DFT results

When a pair made of substitutional aluminum on the indium site and substitutional molybdenum on the indium site in bixbyite indium oxide (Ia3̄, #206) (charge +2, spin 1/2, on the In site with 6 O at a mean 2.18 Å and the In site with 6 O at a mean 2.19 Å, about C1 symmetry, nucleus: Mo with 6 O at 1.81 to 2.24 Å, part of the defect and with the most spin) is calculated with r²SCAN on HSE06 geometries (remark: not checked against measurements), the eQV_zz/h for ⁹⁵Mo is -2.09 MHz.